Computed values

AlN (space group No. 186), ordered substitutional alloy with S occupying 1/8 of the N sites, wurtzite, charge-neutral Al8N7S supercell, space group P3m1, uniaxial tension along [0001], other stress components relaxed
functional: RPBE
remark: not checked against measurements; earlier instabilities weren't tested
ideal tensile strength (first maximum of the true stress): 24.9 GPa
engineering tensile strain at peak stress: 11.2 %
change in ideal tensile strength relative to the pure host: -29.8 %